According to r²SCAN, triclinic BaFeSn [P-1, triclinic] has a ρ of 5.71 g/cm^3, an E_compound − E_competing phases of 63 meV atom⁻¹, a crystal binding energy relative to isolated atoms of 3.82 eV per atom and a density of states at the Fermi level of 0.47 per eV per atom.

At the r²SCAN level, monoclinic Zr2SiO6 [C2, monoclinic] shows a ρ of 5.02 g/cm^3, an E_compound − E_competing phases of 42 meV atom⁻¹ and a crystal binding energy relative to isolated atoms of 7.16 eV per atom.

At the PBEsol+DMFT at 600 K with a fixed double counting level, orthorhombic Mg3Fe3SnGe2 [Pmmn, orthorhombic] (double counting: fixed, bands: pbesol, kelvin: 600) shows a minimum of the magnetic-ion character at the VBM and at the CBM (DMFT, 0 if gapless or if the gap is set by a wide band) of 0.00 %.

According to r2SCAN+U, Mg4VO5 [I4/mmm] has a spin-spiral stabilization energy relative to the most stable collinear configuration of 0.0 meV per magnetic atom, a relative reduction in the energy cost of a spin twist due to competing magnetic couplings of 10 %, a departure from collinearity between the closest mutually rotated neighbouring moments in the spiral of 0.00 ° and a turn angle per unit length of the magnetic spiral of 0 ° per nm.

At the r²SCAN level, orthorhombic CaFeIn [Pnma, orthorhombic] shows a maximum local moment m_max of 2.97 μ_B, a Js of 0.00 T, a magnitude of the spin polarization at the Fermi level of 0.00 % and a FM stabilisation energy against the most favourable competing order of -30 meV per magnetic atom.

At the r²SCAN level, Ni3Pd3Si2B [P-62m] shows a ρ of 8.91 g/cm^3, an E_compound − E_competing phases of 94 meV atom⁻¹, a crystal binding energy relative to isolated atoms of 5.09 eV per atom and a density of states at the Fermi level of 0.41 per eV per atom.

At the r²SCAN level, a (110)-oriented surface of monoclinic YTh4CoPd14 [C2/m, monoclinic] shows a surface energy per unit area of 1.56 J/m².

According to r²SCAN, cubic Ti6MnGe [Pm-3, cubic] has a magnetization M of 0.00 μB/atom.

At the r2SCAN+U level, tetragonal ferric phosphate (FePO4) [P-42c, tetragonal] shows a shear modulus of elasticity of 18 GPa and a tensile modulus of 48 GPa.

According to GGA-PBEsol, trigonal Cs3Eu2Cl9 [P-3m1, trigonal] has a f → unoccupied band transition energy within Hubbard-I of 8.3 eV.

At the r²SCAN level, monoclinic scandia (Sc2O3) [Cm, monoclinic] shows a magnetization M of 0.00 μB/atom.

According to r²SCAN, orthorhombic CaTiVCoCu [Imm2, orthorhombic] has a volume per atom of 17.6 Å3/atom.

According to HSE, TiVO2 [P63/mmc] has a magnetization M of 0.00 μB/atom.

At the r2SCAN+rVV10 level, monoclinic Ti2RuO7 [P21/c, monoclinic] shows a ρ of 4.85 g/cm^3, an E_compound − E_competing phases of 68 meV atom⁻¹, a crystal binding energy relative to isolated atoms of 5.99 eV per atom and a density of states at the Fermi level of 0.14 per eV per atom.

According to r²SCAN, monoclinic BaSnSb2S6 [P21/m, monoclinic] has a calculated minimum vertical gap between the valence and conduction bands of 0.64 eV.

At the r2SCAN+rVV10 level, monoclinic GeMo2O7 [P21/c, monoclinic] shows a ρ of 5.79 g/cm^3, an E_compound − E_competing phases of 50 meV atom⁻¹, a crystal binding energy relative to isolated atoms of 5.61 eV per atom and a density of states at the Fermi level of 0.22 per eV per atom.